Simulation summary

Q: What does r²SCAN give for Pd7Te3 (C2/m)?
A: The net spin moment is 0.0 μB per atom.

Q: What does r2SCAN+rVV10 give for orthorhombic MgSn2F6 (Pmn21)?
A: The net spin moment is 0.0 μB per atom.

Task: estimate the GGA-PBEsol result for cubic NiBe2 (Fd-3m).
Answer: net spin moment 0.0 μB per atom

Task: estimate the r2SCAN+rVV10 result for rhombohedral GaSbSe3 (R3m).
Answer: net spin moment 0.0 μB per atom

Task: estimate the r²SCAN result for orthorhombic CdScInO4 (Pnma).
Answer: net spin moment 0.0 μB per atom

Task: estimate the r²SCAN result for Na5Ba2Te2 (P4/nmm).
Answer: net spin moment 0.0 μB per atom

Task: estimate the r2SCAN+rVV10 result for tetragonal Cd4TeSeS2 (I-42m).
Answer: net spin moment 0.0 μB per atom

Q: What does r2SCAN+rVV10 give for AlVO2(OH)2 (C2/m)?
A: The net spin moment is 0.0 μB per atom.